r2SCAN run on CoGa2O6 [Pnnm] finished: density of states within about 0.4 eV of the Fermi level = 0.372 states/eV per atom, spin polarisation near the Fermi level = -98.29 %, largest spin moment on one atom = 1.010 μB
PBEsol run on Sc2OsNi [P4/mmm] finished: lowest optical phonon at the zone centre (negative if imaginary) = 148.3 cm⁻¹
rVV10 run on C12H10N2Te2 [P1, #1], P = 4.5 GPa (remark: doubtful: the cell isn't fully relaxed) finished: computed smallest direct gap = 1.249 eV
MACE-MPA-0 (machine-learned potential) run on Cs4TiVF10 (cesium titanium vanadium fluoride) [C2/m, #12] finished: lowest optical phonon at the zone centre (negative if imaginary) = 16.77 cm⁻¹
PET-OMAD-S (machine-learned potential) run on ScPS2 [C2/c] finished: energy of formation = -0.9 eV/atom
PBEsol run on intermetallic CuAgSn6 [R-3, #148] finished: bulk modulus = 63 GPa
TASK run on Y4SiPTeSe [P2/m, #10] finished: density of states within about 0.4 eV of the Fermi level = 0.242 states/eV per atom
PET-MAD-S 1.6 (machine-learned potential) run on AgCu2BiF8 (silver copper bismuth fluoride) [I-4, #82], -1.2% [110] uniaxial strain finished: volume = 13 Å³/atom
PET-OMAD-S (machine-learned potential) run on intermetallic Cu7Cd [Fm-3m, #225] finished: energy of formation = 0.1 eV/atom
PET-OMAD-S (machine-learned potential) run on SrY2Te4 (strontium yttrium telluride) [P2/m, #10] finished: bulk modulus = 31 GPa
PET-MAD-S 1.6+D3(BJ) (machine-learned potential) run on Ba4SbTe2F [I4/mmm] finished: elastic constant C44 = 14.60 GPa, Poisson's ratio (Hill average) = 0.216, longitudinal speed of sound in a polycrystal = 3.345 km/s, transverse speed of sound in a polycrystal = 2.014 km/s, elastic Debye temperature = 193.6 K
N12-SX run on Mg4Hg3CdS2Se6 [Cm, #8], +2% axial strain along [010] at fixed cross-section finished: computed smallest direct gap = 1.100 eV
SevenNet-0 (machine-learned potential) run on Na2BaIrO4 (sodium barium iridium oxide) [I-4m2, #119] finished: volume = 17 Å³/atom
SevenNet-l3i5+D3(BJ) (machine-learned potential) run on Y2ScAlO6 (yttrium scandium aluminum oxide) [R-3, #148] finished: energy of formation = -3.5 eV/atom
HSE06+BSE run on Ga2CaAsPO7 [R3, #146] finished: binding energy of the lowest direct exciton = 0.962 eV, energy of the lowest bright exciton = 3.988 eV, refractive index at 589 nm with excitons = 1.915
LDA (VWN) run on scandium disilicide [Fm-3m, #225] (remark: doubtful: it includes the strain energy of another functional's geometry) finished: energy relative to the Cmcm structure = 651.3 meV/atom